At the r2SCAN level, moncheite (platinum ditelluride) shows a mean density of states in a window of roughly ±0.4 eV centred on E_F of 0.365 states/eV per atom. According to HSE12s, Sn8Cu2AuPd3 (Pm) (remark: doubtful: it includes the strain energy of another functional's geometry) has an alloy formation enthalpy from the R-3m parent compounds Pd2CuSn4 and Au2CuSn4 of -1.591 meV/atom. At the r2SCAN level, substitutional Au on the Ni site (AuNi) in GaNi2La2 (P4/mbm) (1 out of 12) shows a mean density of states in a window of roughly ±0.4 eV centred on E_F of 0.678 states/eV per atom. According to SevenNet-0 (machine-learned potential), Zr3C2O (C2/m) (remark: without LO-TO splitting) has a highest Γ-point phonon frequency of 573 cm-1. According to HSE06, Ru4VGe3 (I4/mmm) (remark: doubtful) has a spin polarization near the Fermi level of -8.36 %. According to rev-vdW-DF2, an isolated sheet of ordered Sb2S0.5Se0.5Te2 (Cm) (1L nanosheet) has a m_h* (harmonic average over directions) of 0.356 m_e. At the PBEsol level, YSc5S6 (C2/m) shows a mean density of states in a window of roughly ±0.4 eV centred on E_F of 0.515 states/eV per atom. According to HSE06+D3(BJ), an isolated sheet of alpha-triniobium octabromide (1L nanosheet) has a mean density of states in a window of roughly ±0.2 eV centred on E_F of 0.500 states/eV per atom. According to SCAN+rVV10, a neutral Ge vacancy (site 2 of 5) in Ti5Pt4NiGe5 (Cm) (45-atom cell) (remark: doubtful: the moment doesn't fit the electron count, so bands are partly filled on this k-mesh) has a total spin moment per cell of 1.759 Bohr magnetons and a highest spin magnetic moment among all atomic sites of 0.230 Bohr magnetons. At the r2SCAN level, a neutral interstitial H atom (H_i) in Pt2RuNb (P4/mmm) (32-atom supercell, referenced to the pure elements) shows a formation energy of 0.6 eV. According to HSE06, the (10-10) facet of CuNi2Co2 (P-3m1) (film thickness 6.4 Å) has a magnetic moment per atom of 1.1 μB/atom. According to BEEF-vdW, substitutional Se on the B site (SeB) in NiIr3B3 (R-3) (16.7% Se doping) has a mean density of states in a window of roughly ±0.4 eV centred on E_F of 0.403 states/eV per atom. According to PBEsol, a neutral Ni vacancy (site 5 of 5) in MnPt3Ni8 (P2/m) (24-atom cell, from the pure elements) has a formation energy of 1.6 eV. According to PBEsol, a neutral Zn-site vacancy (VZn) (site 3 of 4) in ordered Cd0.2Zn0.8Se0.4Te0.6 (Cm) (30-atom supercell, referenced to the pure elements) (remark: doubtful) has a formation energy of 2.3 eV. According to mTASK, the (001) facet of rocksalt strontium polonide (film thickness 10.1 Å) has a calculated electronic band gap of 3.5 eV. At the PBEsol level, Cd8O2SeS5 (Pm) shows a m_h* (harmonic average over directions) of 0.248 m_e and an alloy formation enthalpy from the Pmn21 parent compounds Cd4OS3 and Cd4OSe3 of 0.184 meV/atom. According to OFR2, the (0001) facet of Rh2Sc3 (P-3m1) (film thickness 5.5 Å) has a work function Φ of 2.8 eV. According to HSE06, BaYIn2 (P4/mmm) has a mean density of states in a window of roughly ±0.2 eV centred on E_F of 0.546 states/eV per atom and a mean Fermi velocity ⟨v_F⟩ of 5.724 10⁵ m/s. According to LDA, the (11-20) facet of NaKTeBr6 (P312) (film thickness 11.0 Å) (remark: doubtful: it includes the strain energy of another functional's geometry) has a specific surface energy of 0.4 J m⁻². According to PET-OMat-S+D3(BJ) (machine-learned potential), the (100) facet of ordered Cd0.6Zn0.4S0.6Te0.4 (I-4m2) (film thickness 8.4 Å) has a specific surface energy of 0.4 J m⁻². At the PBEsol level, In2AuPd (Fm-3m) shows a wavenumber of the lowest-lying optical phonon at the Brillouin zone centre (negative if imaginary) of 74.94 cm-1. At the r²SCAN+rVV10 level, a neutral Be-site vacancy (VBe) in beryllium selenide (P4/nmm) (64 atoms per supercell) (remark: doubtful: the moment doesn't fit the electron count, so bands are partly filled on this k-mesh) shows a total spin moment per cell of 1.333 Bohr magnetons and a highest spin magnetic moment among all atomic sites of 0.153 Bohr magnetons. According to HSE06+D3, a sheet of Hf3ZrSe6Te2 (Cm) (1 layer) has an ionization potential (IP) of 5.4 eV. At the r2SCAN level, Cu2C2N2TeS (Pm) shows a volume per atom of 20 Å^3/atom.